Calculated properties

According to r2SCAN+D3(BJ)-ATM, SnPtS3Se (Cm) has a computed maximum gap around the Fermi energy of 0.735 eV and a computed highest occupied to lowest unoccupied eigenvalue gap of 0.735 eV.
At the PET-OMat-S (machine-learned potential) level, Co4MoNb3Si4 (Pm, No. 6) shows a shear sound speed (polycrystalline) of 3.967 km s⁻¹ and a Debye temperature ΘD from the average sound velocity of 555.0 K.
According to PBEsol, BeHg2SeTe3Zn (Pm, No. 6) (remark: doubtful: the gap is so narrow that the bands may be inverted) has a harmonic average of the effective mass of holes over crystal directions of 0.092 m_0.
According to r2SCAN, a substitutional zinc impurity at the silver site (Zn_Ag) in Ag2Pd9Pt (P4/mmm, No. 123) (1/4 substitution) has a unit-cell parameter a of 3.910 angstrom, a lattice parameter c of 11.88 angstrom, a mean distance between the dopant and its 12 nearest neighbours of 2.751 angstrom and a relative variation of the volume per atom of -1.009 %.
At the HISS level, a substitutional tin impurity at the tellurium site (Sn_Te) in moncheite (PtTe2) (2.78% Sn doping) shows a density of electronic states g(E) within roughly 0.4 eV on either side of the Fermi level of 0.202 states/eV per atom.
At the r2SCAN level, the (11-20) surface of Ti3VAl2N2 (P3m1) (7.3 Å film) shows an average nearest-neighbor distance ⟨dNN⟩ of 2.161 angstrom, a slab thickness between the outermost nuclei of 5.937 angstrom and a smallest interatomic separation of 1.880 angstrom.
At the r2SCAN+rVV10 level, AsGa2In3P4 (I-4m2, No. 119) shows a computed maximum gap around the Fermi energy of 1.050 eV and a computed highest occupied to lowest unoccupied eigenvalue gap of 1.050 eV.
According to r2SCAN, C2SSc4Se (11-20) (P-6m2, No. 187) (3.4 Å slab) has an average nearest-neighbor distance ⟨dNN⟩ of 2.221 angstrom, a slab thickness between the outermost nuclei of 2.662 angstrom and a smallest interatomic separation of 2.078 angstrom.
At the HSE12s level, CoHf2Zr (Cmc21, No. 36) shows an atomic volume of 19.7 A^3/atom.
According to LDA, neutral antisite indium on the selenium sublattice (In_Se) in In4Sb3Se (I-42m, No. 121) (32-atom simulation cell) has a density of electronic states g(E) within roughly 0.4 eV on either side of the Fermi level of 0.189 states/eV per atom.
According to r2SCAN+D3(BJ), S2SeTaTe5Ti3 (Pm, No. 6) has a density of electronic states g(E) within roughly 0.4 eV on either side of the Fermi level of 0.495 states/eV per atom.
According to r2SCAN, Hg5SeTe4 (I-4, No. 82) has an atomic volume of 34.3 A^3/atom.
According to PBEsol, Ba3CaSr3 (P63/m, No. 176) (remark: without LO-TO splitting) has a maximum zone-center phonon frequency (no LO-TO splitting) of 108 cm-1.
According to HSEsol, As2BaNa4 (R-3m, No. 166) has a computed Eg (direct) of 1.150 eV and a harmonic average of the effective mass of holes over crystal directions of 0.600 m_0.
According to PBEsol, neutral oxygen in an interstitial position (O_i) in IrRh8 (I4/mmm, No. 139) (supercell of 27 atoms, under iridium-rich conditions) has a ΔEf of 1.84 eV.
According to r2SCAN, a neutral Zn vacancy (next to 2 Pt and 1 Zn) in Y2PtZn3 (Pmm2) (24-atom cell) has an average outward displacement of the defect's nearest neighbors of 0.023 angstrom and a largest displacement magnitude among host-lattice atoms of 0.154 angstrom.